With DFT-PBEsol, we obtain for RuIr2Ag (P3m1) a Debye temperature ΘD from the average sound velocity of 330.2 K.

Calculations on ordered Mg₀.₅Zn₀.₅Lu (P4/mmm) with vdW-DF2 yield a Debye temperature ΘD from the average sound velocity of 202.4 K.

Calculations on ordered Hf₀.₅Zr₀.₅Li (P4mm) with DFT-PBEsol yield a Debye temperature ΘD from the average sound velocity of 230.4 K.

With PET-OMat-S (machine-learned potential), we obtain for Ga2AlPAs2 (Cm) a Debye temperature ΘD from the average sound velocity of 364.9 K.

Calculations on ordered RuGa₀.₅Al₀.₅ (P4/mmm) with DFT (LDA) yield a Debye temperature ΘD from the average sound velocity of 488.2 K.

Calculations on Y2Se2Te (Immm) with GAM yield a Debye temperature ΘD from the average sound velocity of 213.0 K.

With DFT-PBEsol, we obtain for Cd3ZnSe3Te (P3m1) a Debye temperature ΘD from the average sound velocity of 189.6 K.

Calculations on CsMg₂NaP₂ (P4mm) with DFT-PBEsol yield a Debye temperature ΘD from the average sound velocity of 241.7 K.